Computed values

Q: What does DFT (r2SCAN) give for NbSi$_{4}$C$_{5}$ (P3m1, No. 156)?
A: The density of states within about 0.2 eV of the Fermi energy is 0.284 states/eV per atom.

Task: estimate the r2SCAN+SOC result for Mn3Al (Fm-3m) (remark: not the ground state; doubtful).
Answer: density of states within about 0.2 eV of the Fermi energy 0.870 states/eV per atom, largest on-site spin moment 3.533 Bohr magnetons and largest single-atom μ$_{orb}$ (magnitude) 0.006 Bohr magnetons

Task: estimate the DFT (r2SCAN) result for MgZr2Ge (P4/mmm).
Answer: density of states within about 0.2 eV of the Fermi energy 0.782 states/eV per atom, mean Fermi velocity ⟨v$_{F}$⟩ 3.954 10⁵ m/s, isotropically averaged Drude plasma energy 4.786 eV, basal-plane Drude plasma energy ħω_p 5.040 eV, c-axis Drude plasma frequency 4.231 eV and direction-averaged ρλ 10.77 10⁻¹⁶ Ω m²

Task: estimate the DFT (PBEsol) result for Ti$_{2}$Hf$_{2}$O (P4/mmm, No. 123) (uniaxial strain ε = -1% along [110]).
Answer: density of states within about 0.2 eV of the Fermi energy 0.885 states/eV per atom, strain energy E$_{s}$ 1.336 meV per atom and uniaxial stress (tension positive) -2.246 GPa

Q: What does hybrid DFT (HSE06) give for SnRu (P6$_{3}$/mmc, No. 194)?
A: The density of states within about 0.2 eV of the Fermi energy is 0.481 states/eV per atom and the mean Fermi velocity ⟨v$_{F}$⟩ is 6.786 10⁵ m/s.

Task: estimate the hybrid DFT (HSE06) result for hexagonal close-packed iridium ((11-20) biaxial strain, ε$_{∥}$ = +3.6%, ε$_{⊥}$ = 0).
Answer: density of states within about 0.2 eV of the Fermi energy 1.047 states/eV per atom, mean Fermi velocity ⟨v$_{F}$⟩ 6.139 10⁵ m/s, strain energy E$_{s}$ 95.41 meV per atom and half-trace of the in-plane stress tensor (compression negative) 27.44 GPa

Q: What does DFT (r2SCAN) give for GaAgPtPd (I4/mmm, No. 139)?
A: The density of states within about 0.2 eV of the Fermi energy is 0.259 states/eV per atom.

Task: estimate the LAK result for PdTi$_{2}$ZrO (I4/mcm, No. 140).
Answer: density of states within about 0.2 eV of the Fermi energy 0.774 states/eV per atom

Task: estimate the HSE03 result for dinickel boride (Ni$_{2}$B) (I4/mcm, No. 140) ((001) in-plane biaxial strain of -1%).
Answer: density of states within about 0.2 eV of the Fermi energy 0.393 states/eV per atom, strain energy E$_{s}$ 2.558 meV per atom and half-trace of the in-plane stress tensor (compression negative) -5.169 GPa

Q: What does HISS give for Al$_{6}$ZrHf$_{2}$ (P6/mmm, No. 191)?
A: The density of states within about 0.2 eV of the Fermi energy is 0.358 states/eV per atom.

Q: What does DFT (PBEsol) give for titanium digermanide (TiGe$_{2}$) (I4/mmm, No. 139) (in the WGe$_{2}$ lattice)?
A: The density of states within about 0.2 eV of the Fermi energy is 0.868 states/eV per atom and the mean Fermi velocity ⟨v$_{F}$⟩ is 4.378 10⁵ m/s.

Q: What does rSCAN give for Zn$_{6}$Cu (Fm-3m, No. 225)?
A: The density of states within about 0.2 eV of the Fermi energy is 0.296 states/eV per atom.

Q: What does DFT-LDA give for Pd$_{2}$MgCa$_{2}$ (Immm, No. 71) ((001) in-plane biaxial strain of +0.8%)?
A: The density of states within about 0.2 eV of the Fermi energy is 0.409 states/eV per atom, the strain energy E$_{s}$ is 1.259 meV per atom and the half-trace of the in-plane stress tensor (compression negative) is 1.137 GPa.

Q: What does OFR2 give for Zn$_{4}$Pt$_{2}$Rh (I4/mmm, No. 139) (remark: doubtful)?
A: The density of states within about 0.2 eV of the Fermi energy is 0.310 states/eV per atom.

Q: What does DFT (PBEsol) give for Al$_{3}$GaN$_{3}$As (Pm, No. 6)?
A: The density of states within about 0.2 eV of the Fermi energy is 0.103 states/eV per atom, the G$_{Hill}$ is 66.98 GPa, the Hill-averaged Young's modulus is 172.2 GPa, the VRH Poisson's ratio is 0.285, the H$_{V}$ (empirical estimate) is 10.12 GPa and the v$_{L}$ (polycrystal) is 7.281 km/s.

Task: estimate the DFT (r2SCAN) result for ordered Sn$_{0.125}$Si$_{0.875}$ (P3m1, No. 156) ((0001) biaxial strain, ε$_{∥}$ = +3.6%, ε$_{⊥}$ = 0).
Answer: density of states within about 0.2 eV of the Fermi energy 0.032 states/eV per atom, strain energy E$_{s}$ 35.06 meV per atom and half-trace of the in-plane stress tensor (compression negative) 6.637 GPa

Task: estimate the HISS result for Bi$_{3}$AuNi (P2$_{1}$/m, No. 11).
Answer: density of states within about 0.2 eV of the Fermi energy 0.349 states/eV per atom

Q: What does r2SCAN+SOC give for PdCuAs (P4/nmm, No. 129)?
A: The density of states within about 0.2 eV of the Fermi energy is 0.464 states/eV per atom.

Task: estimate the r2SCAN+rVV10 result for CoPdAg2In (P3m1) (+2.4% biaxial strain in the (0001) plane, other dimensions held).
Answer: density of states within about 0.2 eV of the Fermi energy 0.500 states/eV per atom, spin polarization near E$_{F}$ -26.06 %, largest on-site spin moment 2.114 Bohr magnetons, strain energy E$_{s}$ 14.81 meV per atom and half-trace of the in-plane stress tensor (compression negative) 5.138 GPa

Task: estimate the rev-vdW-DF2 result for Zr$_{5}$Si (R32, No. 155).
Answer: density of states within about 0.2 eV of the Fermi energy 0.987 states/eV per atom

Task: estimate the DFT-LDA result for InGa2NAs2 (Cm).
Answer: density of states within about 0.2 eV of the Fermi energy 0.082 states/eV per atom

Q: What does DFT-LDA give for NiPdMg$_{2}$ (P4/mmm, No. 123)?
A: The density of states within about 0.2 eV of the Fermi energy is 0.316 states/eV per atom.

Q: What does AM05 give for RhPt2Sn2 (P-3m1)?
A: The density of states within about 0.2 eV of the Fermi energy is 0.563 states/eV per atom.

Q: What does DFT (r2SCAN) give for Ir$_{3}$Nb (Pm-3m, No. 221) ((001) in-plane biaxial strain of +2.25%)?
A: The density of states within about 0.2 eV of the Fermi energy is 0.376 states/eV per atom, the mean Fermi velocity ⟨v$_{F}$⟩ is 6.211 10⁵ m/s, the strain energy E$_{s}$ is 26.82 meV per atom and the half-trace of the in-plane stress tensor (compression negative) is 12.29 GPa.

Task: estimate the LDA (VWN) result for CuTi$_{2}$Ge (P4/mmm, No. 123) ((001) in-plane biaxial strain of +0.5%).
Answer: density of states within about 0.2 eV of the Fermi energy 1.022 states/eV per atom and mean Fermi velocity ⟨v$_{F}$⟩ 2.520 10⁵ m/s

Q: What does DFT (r2SCAN) give for HfIn2Sn (I-4m2)?
A: The density of states within about 0.2 eV of the Fermi energy is 0.343 states/eV per atom and the mean Fermi velocity ⟨v$_{F}$⟩ is 6.024 10⁵ m/s.

Task: estimate the WC result for Cd$_{3}$Nb (Pm-3m, No. 221).
Answer: density of states within about 0.2 eV of the Fermi energy 0.441 states/eV per atom and mean Fermi velocity ⟨v$_{F}$⟩ 4.635 10⁵ m/s

Task: estimate the DFT-LDA result for Pt$_{2}$TiSe$_{4}$Te$_{2}$ (P-3m1, No. 164) (uniaxially strained by +2% along [11-20], zero transverse strain).
Answer: density of states within about 0.2 eV of the Fermi energy 0.489 states/eV per atom, spin polarization near E$_{F}$ 19.24 % and largest on-site spin moment 0.159 Bohr magnetons

Q: What does PBEsol+SOC give for Co$_{2}$Ru$_{3}$Nb (P-6m2, No. 187)?
A: The density of states within about 0.2 eV of the Fermi energy is 1.213 states/eV per atom, the largest on-site spin moment is 1.123 Bohr magnetons and the largest single-atom μ$_{orb}$ (magnitude) is 0.065 Bohr magnetons.

Task: estimate the WC result for ZnRhTi (P-3m1, No. 164).
Answer: density of states within about 0.2 eV of the Fermi energy 0.575 states/eV per atom

Task: estimate the DFT-LDA result for ZnCu$_{2}$La$_{2}$ (Immm, No. 71).
Answer: density of states within about 0.2 eV of the Fermi energy 0.857 states/eV per atom

Task: estimate the DFT (PBEsol) result for La4Cd3Ga (R-3m).
Answer: density of states within about 0.2 eV of the Fermi energy 1.237 states/eV per atom, G$_{Hill}$ 18.48 GPa, Hill-averaged Young's modulus 49.51 GPa, elastic stiffness constant C$_{11}$ 87.34 GPa, elastic stiffness constant C$_{12}$ 38.98 GPa and elastic stiffness constant C$_{13}$ 28.58 GPa